[PBEsol] Ag in Fm-3m: lattice constant a = 4.055 Å, density = 10.74 g/cm³, mean distance to the nearest neighbour = 2.867 Å [lab value: a = 4.078 Å (fcc, 293 K), density 10.5 g/cm³ (bulk)]